## O vacancy near the o-Hf0.5Zr0.5O2(100)/a-Al2O3 interface, 2.8 Å into the orthorhombic Hf0.5Zr0.5O2 layer from interface 2, coordinated by 2 Hf plus 2 Zr
hybrid DFT (HSE06) results
remark: one site in one model; this method missed its lab check
vertical level above valence band of orthorhombic Hf0.5Zr0.5O2 (charge 0 to -1): 5.68 eV
relaxation energy after the vertical transition (charge 0 to -1): 0.51 eV
vertical level above valence band of orthorhombic Hf0.5Zr0.5O2 (charge -1 to 0): 4.35 eV
relaxation energy after the vertical transition (charge -1 to 0): 0.82 eV
mass-weighted displacement ΔQ between the charge states (0/-1): 2.4 amu^½ Å